crystal	space group	method	result
hexagonal Ba$_{2}$Zn$_{6}$Si$_{3}$	P$\bar{6}$2m	r²SCAN	unscreened plasma energy of free electrons 2.70 eV; least unscreened plasma energy over polarisations 1.89 eV; lowest plasmon 11.80 eV; interband onset 0.40 eV; sunlight absorbed by an opaque piece 50 %; daylight through a 10 nm film 16 %
Y5Ni2Al3	Cmcm	r²SCAN	unscreened plasma energy of free electrons 2.00 eV; least unscreened plasma energy over polarisations 1.63 eV; lowest plasmon 13.15 eV; plasmonic quality −ε1/ε2 at 633 nm 0.09; sunlight absorbed by an opaque piece 44 %; daylight through a 10 nm film 29 %
ScPtGaGe	C2/m	r²SCAN	unscreened plasma energy of free electrons 3.80 eV; least unscreened plasma energy over polarisations 3.34 eV; lowest plasmon 16.02 eV; sunlight absorbed by an opaque piece 45 %; daylight through a 10 nm film 21 %; width of hyperbolic range 0.00 eV
tetragonal Ca$_{2}$Au$_{5}$Ga$_{2}$	P4/mmm	r²SCAN	unscreened plasma energy of free electrons 6.01 eV; least unscreened plasma energy over polarisations 4.68 eV; lowest plasmon 11.48 eV; plasmonic quality −ε1/ε2 at 633 nm 0.99; sunlight absorbed by an opaque piece 27 %; daylight through a 10 nm film 30 %